polar o-phase (Pca21) ZrO2 (001) film with 6 layers of metal ions and vacuum on both sides, polar axis c, in-plane lattice relaxed, with areas as cut, bare, faces named by its polarization as cut
functional: one-shot HSE06 on r2SCAN+rVV10 orbitals and geometries
remark: not checked against measurements; the film left that phase as it relaxed, and what it became depends on the search
surface excess energy per unit area relative to the parent crystal, averaged over both sides: 0.761 J/m²
E − E(bulk monoclinic P21/c): 273.6 meV per cation